Simulation summary

- reconstructed bare monoclinic HfO2(001) with O then replaced by 2 F at 5.7 per nm², recoil ejection of HfF4 from the surface, HfF4 kicked as a unit along the outward surface normal, shared ligands included, bound by 3 Hf-O and 3 F-Hf bonds, Hf 1.69 Å below the topmost atom, 1.06 nm² supercell, T = 0 K: PBEsol on r²SCAN geometries (remark: not checked against measurements) frozen-fragment dissociation energy for loss of neutral HfF4 9.97 eV
- initially clean Si(100)-p(2×2) (asymmetric dimers) with 10.2 Br/nm² added, recoil ejection of Br from the surface, Br recoil perpendicular to and away from the surface, outermost site, 1 Br–Si surface bond, cell area 1.18 nm², 0 K: HSE06 on r²SCAN geometries (remark: the same calculation in r2SCAN missed its lab check on differences between elements' cohesive energies) unrelaxed removal energy of neutral Br (all atoms fixed) 3.47 eV